Simulation summary

Calculations on the reaction N-H* + HfCp(NMe2)3 → N-Hf(C5H5)(NMe2)2* + HNMe2 (HfCp(NMe2)3 = (cyclopentadienyl)tris(dimethylamido)hafnium) at a full inhibitor layer of pivalic acid (bound by tBuCOOH + NH2* → C5H9O2* + NH3; 3.4 per nm²) on amorphous Si3N4 with 4.3 NH2 and 4.3 NH per nm² (1.16 nm² cell) with ωB97M-V//r²SCAN+rVV10 (remark: not checked against measurements; from a constrained structure, not a true saddle; its edge-sharing tetrahedra may be unusually reactive; one patch of a glass that a learned potential made; the slab has a lower form) yield an energy of the transition state with respect to the separated reactants of 9.23 eV, an activation barrier from the adsorbed state of 10.10 eV and a shift of the transition-state energy by the inhibitor, inhibited less uninhibited surface, each at its best site of 9.77 eV.
Calculations on the reaction Mg-O + HF → Mg-F + H-O of one molecule with one Mg-O bond in amorphous MgSiO3 (at one 3.05 Å bond picked as typical, with the attacked Mg bonded to 5 O, and the leaving O to 2 Si at angles of 77° and 149° to the bond) with rev-vdW-DF2 on r²SCAN+rVV10 geometries (remark: barely checked against measurements; a learned potential made the glass; other bonds change too; probably about 0.2 eV too low, to judge by coupled cluster on molecules; the search is unsure in glasses with a metal; the attacked bond doesn't fully break; counted from a lower form of the glass) yield an E(TS) − E(free molecule) − E(empty glass) of 0.43 eV.
With optB88-vdW//r²SCAN+rVV10, we obtain for the reaction O-[C6H11]* + HfCl4 → O-HfCl3* + [C6H11]Cl at a full inhibitor layer of 3-hexyne (bound by hexyne + H* → C6H11*; 2.8 per nm²), less one molecule per cell, on native copper oxide modeled as Cu2O(100) with 5.6 bridging OH nm⁻² (cell footprint 1.43 nm²) (remark: not checked against measurements; a higher saddle may lie on the way; a surface atom is drawn up, over an unknown barrier; an unconfirmed saddle; other bonds change too) an energy of the transition state with respect to the separated reactants of 2.08 eV and an activation barrier from the adsorbed state of 3.30 eV.
With ωB97M-V//r²SCAN+rVV10, we obtain for the reaction O-H* + Hf(NMe2)4 → O-Hf(NMe2)3* + HNMe2 (Hf(NMe2)4 = tetrakis(dimethylamido)hafnium) at a full inhibitor layer of pivalic acid (bound by tBuCOOH + OH* → C5H9O2* + H2O; 3.3 per nm²) on amorphous HfO2 film surface with an areal OH density of 6.7/nm² (cell footprint 1.19 nm²) (remark: not checked against measurements; a surface atom is drawn up, over an unknown barrier; an unconfirmed saddle; one patch of a glass that a learned potential made) an energy of the transition state with respect to the separated reactants of 1.91 eV, an activation barrier from the adsorbed state of 2.63 eV and a shift of the transition-state energy by the inhibitor, inhibited less uninhibited surface, each at its best site of 4.04 eV.
Calculations on the reaction O-H* + Ru(EtCp)2 → O-Ru(EtCp)* + EtCpH (Ru(EtCp)2 = bis(ethylcyclopentadienyl)ruthenium) at a full inhibitor layer of 3-hexyne (bound by hexyne + H* → C6H11*; 2.7 per nm²) on amorphous TiO2 film surface with an areal OH density of 4.1/nm² (cell footprint 1.46 nm²) with HSE06-D3(BJ)//r²SCAN+rVV10 (remark: not checked against measurements; an unconfirmed saddle; one patch of a glass that a learned potential made) yield an energy of the transition state with respect to the separated reactants of 2.90 eV, an activation barrier from the adsorbed state of 3.60 eV and a shift of the transition-state energy by the inhibitor, inhibited less uninhibited surface, each at its best site of 2.56 eV.
With r²SCAN on r²SCAN+rVV10 geometries, we obtain for the reaction Si-H + H2O → Si-OH + H2 of one molecule with one Si-H bond in amorphous silicon nitride with excess silicon and 13 at.% incorporated H (SiN:H, simulated as Si52N56H16) (at one 1.49 Å bond picked as typical, with the attacked Si bonded to 1 H, 1 N and 2 Si, and the leaving H to 1 Si) (remark: barely checked against measurements; the glass is a bond-switching model; probably about 0.2 eV too low, to judge by coupled cluster on molecules) an E(TS) − E(free molecule) − E(empty glass) of 1.73 eV and a transition-state energy above the molecule's lowest state beside the bond of 2.25 eV.
With ωB97M-V//r²SCAN+rVV10, we obtain for the reaction O-H* + Hf(NMe2)4 → O-Hf(NMe2)3* + HNMe2 (Hf(NMe2)4 = tetrakis(dimethylamido)hafnium) at a full inhibitor layer of butylphosphonic acid (bound by BuPO3H2 + OH* → PC4H10O3* + H2O; 4.5 per nm²), less one molecule per cell, on hydroxylated monoclinic ZrO2(-111), with 4.5 bridging OH per nm² (1.33 nm² cell) (remark: not checked against measurements; a higher saddle may lie on the way; an unconfirmed saddle; the reference layer relaxed to a lower form) an energy of the transition state with respect to the separated reactants of 0.72 eV, an activation barrier from the adsorbed state of 1.64 eV and a shift of the transition-state energy by the inhibitor, inhibited less uninhibited surface, each at its best site of 3.36 eV.
Calculations on the reaction O-[C3H7Cl2Si]* + MoCl5 → O-MoCl4* + [C3H7Cl2Si]Cl at a full inhibitor layer of trichloro(propyl)silane (bound by Si(nPr)Cl3 + H* → SiC3H7Cl2* + HCl; 2.7 per nm²), less one molecule per cell, on amorphous Al2O3 film surface with an areal OH density of 7.2/nm² (cell footprint 1.11 nm²) with rev-vdW-DF2//r²SCAN+rVV10 (remark: not checked against measurements; an unconfirmed saddle; one patch of a glass that a learned potential made; the slab has a lower form) yield an energy of the transition state with respect to the separated reactants of 0.37 eV and an activation barrier from the adsorbed state of 1.52 eV.
With rev-vdW-DF2//r²SCAN+rVV10, we obtain for the reaction RuCp2 → C10H9Ru* + H* (by C-H scission, on the surface's metal atoms; RuCp2 = bis(cyclopentadienyl)ruthenium) at a full inhibitor layer of trimethoxy(propyl)silane (bound by Si(nPr)(OMe)3 → SiC5H13O2* + CH3O*; 1.7 per nm²), less one molecule per cell, on bare TiN(100) (1.78 nm² cell) (remark: not checked against measurements; from a constrained structure, not a true saddle) an energy of the transition state with respect to the separated reactants of -0.03 eV, an activation barrier from the adsorbed state of 0.72 eV and a shift of the transition-state energy by the inhibitor, inhibited less uninhibited surface, each at its best site of -0.86 eV.
Calculations on the etch step (*Si)3SiCl + Cl(g) → (*Si)2SiCl2 + *Si• (Cl• breaking the Si-Si back bond) on Si(111) with one Cl on each top Si atom (simulation cell with a 1.15 nm² cross-section parallel to the surface) with HSE06-D3(BJ)//r²SCAN+rVV10 (remark: this method missed its lab check on barriers; its electronic state is in doubt; semilocal DFT tends to lower or remove radicals' barriers; the etchant has already bound at the start; the saddle may be that of another motion; without the halogen atom's spin-orbit coupling) yield an ETS − E_separated reactants of 0.01 eV.
Calculations on the reaction [C4H7O2]* + HfCp(NMe2)3 → NMe2* + [C4H7O2]Hf(C5H5)(NMe2)2 (HfCp(NMe2)3 = (cyclopentadienyl)tris(dimethylamido)hafnium) at a full inhibitor layer of butanoic acid (bound by nPrCOOH + OH* → C4H7O2* + H2O; 3.4 per nm²) on amorphous SiO2 film surface with an areal OH density of 4.1/nm² (cell footprint 1.45 nm²) with r²SCAN+rVV10 (remark: not checked against measurements; from a constrained structure, not a true saddle; one patch of a glass that a learned potential made; the slab has a lower form) yield an energy of the transition state with respect to the separated reactants of 1.23 eV and an activation barrier from the adsorbed state of 2.08 eV.
Calculations on the reaction [C5H7O2]* + Hf(OiPr)4 → OiPr* + [C5H7O2]Hf(OiPr)3* (Hf(OiPr)4 = tetraisopropoxohafnium) at a full inhibitor layer of acetylacetone (enol) (bound by Hacac → C5H7O2* + ½ H2; 2.7 per nm²) on bare Cu(111) (1.48 nm² cell) with r²SCAN+rVV10 (remark: not checked against measurements; an unconfirmed saddle) yield an energy of the transition state with respect to the separated reactants of -0.24 eV and an activation barrier from the adsorbed state of 0.76 eV.
Calculations on the reaction Ru(tmm)(CO)3 → C7H5O3Ru* + H* (by C-H scission; Ru(tmm)(CO)3 = tricarbonyl(trimethylenemethane)ruthenium) at a full inhibitor layer of acetic acid (bound by AcOH → C2H3O2* + ½ H2; 6.8 per nm²), less one molecule per cell, on bare Co(0001) (1.47 nm² cell) with r²SCAN+rVV10 (remark: not checked against measurements; an unconfirmed saddle; the inhibitors move aside, over an unknown barrier; the top may be a constrained point on the way into the layer) yield an energy of the transition state with respect to the separated reactants of 0.86 eV, an activation barrier from the adsorbed state of 1.37 eV and a shift of the transition-state energy by the inhibitor, inhibited less uninhibited surface, each at its best site of 3.25 eV.
Calculations on the reaction HfCpCl3 → C5H4Cl3Hf* + H* (by C-H scission; HfCpCl3 = trichloro(cyclopentadienyl)hafnium) on pristine Mo(110) (cell footprint 1.12 nm²) with rev-vdW-DF2//r²SCAN+rVV10 (remark: r2SCAN+rVV10 missed its lab check on barriers; a lower path may exist; other bonds change too) yield an energy of the transition state with respect to the separated reactants of -2.48 eV.
With r²SCAN+rVV10, we obtain for the reaction HfCpCl3 → Hf(C5H5)Cl2* + Cl* (HfCpCl3 = trichloro(cyclopentadienyl)hafnium) at a full inhibitor layer of bis(dimethylamino)dimethylsilane (bound by SiMe2(NMe2)2 → SiC6H17N2* + ½ H2; 1.9 per nm²) on bare Ru(0001) (1.57 nm² cell) (remark: not checked against measurements; the inhibitors move aside, over an unknown barrier; the top may be a constrained point on the way into the layer) an energy of the transition state with respect to the separated reactants of 0.50 eV and a shift of the transition-state energy by the inhibitor, inhibited less uninhibited surface, each at its best site of 3.39 eV.
Calculations on the reaction [C2H3O2]* + HfCl4 → Cl* + [C2H3O2]HfCl3 at a full inhibitor layer of acetic acid (bound by AcOH + OH* → C2H3O2* + H2O; 3.4 per nm²) on a-WO3 surface (4.1 OH nm⁻²) representing the native oxide of tungsten (cell footprint 1.46 nm²) with rev-vdW-DF2//r²SCAN+rVV10 (remark: not checked against measurements; an unconfirmed saddle; one patch of a glass that a learned potential made) yield an energy of the transition state with respect to the separated reactants of 0.89 eV and an activation barrier from the adsorbed state of 2.03 eV.